First-principles data

Q: What does MACE-MPA-0 (machine-learned potential) give for a neutral As interstitial in NpAs2 (P4/nmm, tetragonal) (supercell size: 24 atoms, chemical potential limit: Np-rich)?
A: The formation energy is 2.95 eV.

Task: estimate the DFT-PBEsol result for TaV3Ga2C2 (P3m1).
Answer: density of states within about 0.4 eV of the Fermi energy 0.532 states/eV per atom, polycrystalline shear modulus in the Voigt-Reuss-Hill approximation 128.8 GPa, E_VRH 315.8 GPa, C11 352.8 GPa, C12 90.18 GPa and C13 131.8 GPa

Q: What does DFT-r2SCAN give for a W atom occupying a Sn lattice site in SnPd2 (Pnma, orthorhombic) (1 in every 8 substituted)?
A: The a-axis length is 5.618 Å, the lattice parameter b is 4.335 Å, the c-axis lattice parameter is 8.201 Å, the avg. dopant–NN distance (10 neighbors) is 2.704 Å and the volume change per atom is -0.963 %.

Q: What does DFT-HSE06 give for an As atom occupying a Si lattice site (next to 3 Ge and 1 Si) in Sn3Ge2Si2 (P1, triclinic) (1 in every 8 substituted) (remark: doubtful)?
A: The substitution energy is 0.37 eV.

Task: estimate the DFT-HSE06 result for a (010)-oriented surface of Zn2CdO3 (Cc, monoclinic) (5.0 Å slab).
Answer: electron affinity 3.74 eV

When V2Cu3O8 (phase not stated) is measured, the band gap is 2.0 eV (n-type, approximate).
Task: estimate the BLYP result for a Fe atom occupying a Cu lattice site (site 2 of 2) in pseudolyonsite (V2Cu3O8) (1 in every 6 substituted) (remark: not the ground state; doubtful: the moment doesn't fit the electron count, so bands are partly filled on this k-mesh).
Answer: calculated widest DOS gap near the Fermi level EF 0.450 eV and calculated energy gap between occupied and unoccupied states 0.000 eV

Task: estimate the r²SCAN+rVV10+SOC result for RbInP (C2/m).
Answer: mh* (harmonic average over directions) 0.500 mₑ

Task: estimate the DFT-r2SCAN result for a (10-10)-oriented surface of Nb2C (P-3m1, trigonal) (10.8 Å slab) (remark: doubtful: it includes the strain energy of another functional's geometry).
Answer: E_surf 3.23 J m-2